compound & case & theory & remark & quadrupole coupling C_Q of ²H [MHz] & field-gradient asymmetry η \\
\hline
InGaZnO₄ (amorphous, low density, 4.75 g/cm³) & H atom (neighbours In at 1.72 Å (which has 4 O), Zn at 2.15 Å (4 O); nearest O at 2.29 and 2.68 Å) at an O vacancy holding one H (charge -1; as H on metal; the missing O was bonded to 3 In; nearest metals In at 1.6 Å, In at 1.9 Å, In at 2.1 Å, Zn at 3.0 Å and Zn at 3.3 Å) & LAK on r2SCAN geometries & such values missed their lab check, which had only other elements; a learned potential made the glass; it may ionize in a larger cell; metals trap two of the electrons, and in HSE06 such forms are almost never as stable as charge +1 & 0.075 & 0.03 \\